Computed values

Calculations on an ordered monolayer of the thiol C11H25NS (R-SH → RS* + ½ H2, R = 11-aminoundecyl) on clean copper (111) surface (Γ = 3.64 molecules nm⁻², 1/cell) with optB88-vdW on rev-vdW-DF2 geometries (remark: not checked against measurements; noisy by about 0.05 eV) yield a work function Φ of the uncoated substrate of 5.08 eV.